First-principles data

crystal & symmetry & case & method & remark & result & experiment \\
\hline
Al₃CuTi₂ & #194 & (10-10) surface, 8.9 Å thin film & DFT-PBEsol & - & workfunction 4.18 eV & - \\
Fe₂P₂O₇ & #14 & neutral O interstitial, 44 atoms/cell & DFT-r2SCAN & doubtful & calculated largest spacing between adjacent energy levels near the Fermi level 0.726 eV & - \\
Nb₅SiAs₂ & #15 & neutral As-on-Si antisite, pure-element reservoirs, 32-atom supercell & SOGGA & doubtful: it includes the strain energy of another functional's geometry & formation energy 0.83 eV & - \\
Ca2PdZn4Si3 & P-4m2 & - & WC & - & near-Fermi-level density of states (DOS, window half-width ≈ 0.4 eV) 0.314 states/eV per atom & - \\
Pt₃FeV₂Ti₆N₃ & #12 & - & DFT-r2SCAN & doubtful: the average over energy may be far from the value at the Fermi level itself, and can even change the other way & near-Fermi-level density of states (DOS, window half-width ≈ 0.4 eV) 0.591 states/eV per atom & - \\
La₄P₄SeS₃ & #31 & - & DFT-HSE06 & - & calculated bandgap 0.81 eV & - \\
monoclinic WP₂ & - & - & r2SCAN-L & - & near-Fermi-level density of states (DOS, window half-width ≈ 0.2 eV) 0.310 states/eV per atom & - \\
CdNa₂GeO₄ & #82 & (100) surface, 10.3 Å thin film & DFT-PBEsol & - & γ_surf 0.84 J/m^2 & - \\
CaZnGa3 & I-4m2 & - & DFT-PBEsol & - & elastic constant C33 147.2 GPa; elastic constant C44 43.42 GPa; Poisson's ratio (Hill) 0.245; isotropic aggregate VP 4.553 km/s; polycrystalline transverse sound velocity 2.647 km/s; Debye temperature derived from elastic moduli 329.2 K & - \\
Sn₄HfS₉Se & #8 & two-dimensional structure, 1 ML & r2SCAN+D3(BJ)-ATM & - & electron affinity (EA) 5.59 eV & - \\
SrSeO₄ & #88 & (001) surface, 6.1 Å thin film & GW (G₀W₀@r2SCAN) & - & calculated smallest direct gap 7.827 eV & - \\
Al₁₂MoW₂Ti & #25 & neutral vacant Al site (site 1 of 8), pure-element reservoirs, 32-atom supercell & r2SCAN+SOC & doubtful: it includes the strain energy of another functional's geometry & formation energy 0.34 eV & - \\
chalcopyrite GaAgTe₂ & - & - & DFT-HSE06 & - & calculated largest spacing between adjacent energy levels near the Fermi level 1.178 eV; calculated energy gap between occupied and unoccupied states 1.178 eV & band gap 1.35 eV (chalcopyrite) \\
YCaSe₂ & #123 & Na on the Ca site, 1/8 substitution & r2SCAN+SOC & doubtful: it includes the strain energy of another functional's geometry & substitution energy 0.64 eV & - \\
Ti₃Zr₂Si₄ & #14 & (010) surface, 13.5 Å thin film & DFT-r2SCAN & - & γ_surf 2.47 J/m^2 & - \\
Ag₃Au₇ & #2 & neutral vacant Au site (site 2 of 4), Ag-rich case, periodic cell with 30 atoms & r2SCAN+D4 & doubtful: it includes the strain energy of another functional's geometry & formation energy 0.84 eV & - \\